Computed values

| Formula | Symmetry | System | Functional | Result |
|---|---|---|---|---|
| PbSnSe2 | - | sheet, two layers, turned 180°, Pb over a deeper Se | r2SCAN+rVV10 | lattice constant a 4.054 Å; mean distance to the nearest neighbour 2.799 Å; height between the outermost atoms 13.61 Å; spacing of the two layers' centres 8.169 Å |
| ordered Ta0.5Nb0.5Co3 | P4/mmm | 1/1 superlattice | r²SCAN | energy of formation -0.04 eV/atom |